We ran r²SCAN+rVV10 on Br5 Cd1 K1 Sr1 (C2/c) and found that its hole mass (at 20° from the normal to the ab plane) is 1.9 m_e, its hole mass (along b) is 4.3 m_e and its hole mass (at 20° from a) is 10 m_e. When CsFeF3 (Cmmm) is calculated with r²SCAN+U, the nearest neighbours (Fe–F) is 2.12 Å and the nearest neighbours (Cs–F) is 2.96 Å. We ran r²SCAN+rVV10 on Fr1 H3 K2 (P-3m1) and found that its volume is 26 Å³ per atom. When Ca2Pd4GaAl3 (P-4m2) is calculated with DFT-r2SCAN, the reflectance (450 nm) is 67 %, the reflectance (550 nm) is 71 %, the reflectance (633 nm) is 72 % and the reflectance (650 nm) is 74 %. When C<sub>10</sub>H<sub>10</sub>BCl<sub>3</sub>CuF<sub>4</sub>N<sub>2</sub>S<sub>2</sub> (P-1) is calculated with r²SCAN+rVV10, the nearest neighbours (N–H) is 1.03 Å, the nearest neighbours (H–C) is 1.08 Å, the nearest neighbours (C–C) is 1.37 Å, the nearest neighbours (B–F) is 1.39 Å, the nearest neighbours (C–S) is 1.75 Å and the nearest neighbours (Cu–Cl) is 2.25 Å. When Fr3VCl6·4H2O (Immm) is calculated with r²SCAN+U, the electrons per atom (filled shells, V 3d) is 3.1, the band centre from the valence band top (filled shells, V 3d) is -1.86 eV, the electrons per atom (filled shells, O 2p) is 5.0, the band centre from the valence band top (filled shells, O 2p) is -5.46 eV, the electrons per atom (filled shells, H 1s) is 0.4 and the band centre from the valence band top (filled shells, H 1s) is -7.75 eV. We ran r²SCAN+rVV10 on C<sub>12</sub>H<sub>12</sub>CdCl<sub>2</sub>N<sub>2</sub> (C2/c) and found that its hole mass (at 7° from the normal to the bc plane) is 1.6 m_e, its hole mass (along b) is 8.9 m_e and its hole mass (at 7° from c) is 9.9 m_e. When Ba3GaAlGe2 (Imm2) is calculated with DFT-r2SCAN, the width of hyperbolic range is 0.25 eV and the mean interband ε2 from 800 to 2500 nm is 9.8. When Ac1 Cr1 O8 P2 (P-3) is calculated with r²SCAN+U, the sizes of spin moments (with spin-orbit coupling, Cr) is 2.43 μB and the net spin moment (with spin-orbit coupling) is 3.00 μB per formula unit. When Ba2MgAsP (Cmc21) is calculated with r²SCAN+rVV10 shifted to the HSE06 gap, the refractive index at long wavelengths is 2.79, the electronic permittivity is 7.78, the refractive index at 589 nm is 3.37, the birefringence at long wavelengths is 0.085, the birefringence at 589 nm is 0.115 and the onset of direct absorption at 1 per μm is 1.85 eV. We ran DFT-r2SCAN on Ta2WCo9 (P4/mmm) and found that its electrons per atom (filled shells, Ta 5d) is 4.1, its band centre from the Fermi level (filled shells, Ta 5d) is -3.35 eV, its electrons per atom (filled shells, W 5d) is 5.0, its band centre from the Fermi level (filled shells, W 5d) is -3.75 eV, its electrons per atom (filled shells, Co 3d) is 7.9 and its band centre from the Fermi level (filled shells, Co 3d) is -2.00 eV. We ran DFT-r2SCAN on Al9 Pd2 Y3 (Immm) and found that its formation energy is -0.7 eV per atom. We ran r²SCAN + SOC on BiZnO2F (P21/m) and found that its r2SCAN gap with the coupling is 3.21 eV. When plutonium trichloride (P6<sub>3</sub>/m) is calculated with DFT-r2SCAN, the formation energy is -2.5 eV per atom. Experimentally, PuCl3 (P63/m) has a formation enthalpy of -230 kcal/mol (hexagonal). We ran r²SCAN+rVV10 shifted to the HSE06 gap on PtO2 (Cmce) and found that its onset of direct absorption at 1 per μm is 3.65 eV, its calculated onset above band gap is 0.55 eV, its onset of direct absorption at 10 per μm is 3.85 eV, its direct absorption at 589 nm is 0.00 per μm and its efficiency of an ideal solar cell 0.5 μm thick by direct absorption is 0.8 %. When C<sub>12</sub>H<sub>20</sub>N<sub>6</sub>O<sub>2</sub> (P-1) is calculated with r²SCAN+rVV10, the electrons per atom (filled shells, N 2p) is 3.4 and the band centre from the valence band top (filled shells, N 2p) is -5.14 eV.